tetragonal ZrGeO4 in I4_1/amd was studied in LDA (remark: doubtful: it includes the strain energy of another functional's geometry), where its enthalpy of formation equals -2.95 eV per atom.
tetragonal Mg2HfRh4In in P4/mmm was studied in rVV10, where its enthalpy of formation equals -0.72 eV per atom.